DFT results

crystal & space group & case & functional & result \\
\hline
Ag4Au5 & No. 139 & - & OFR2 & N(E) within ~0.2 eV of EF 0.272 states/eV per atom \\
IrW & No. 65 & applied [001]–[100] shear of +1.5% & PBEsol & N(E) within ~0.2 eV of EF 0.717 states/eV per atom; mean Fermi velocity ⟨vF⟩ 4.388 10⁵ m/s; strain energy 1.870 meV/atom; σ_shear 2.672 GPa \\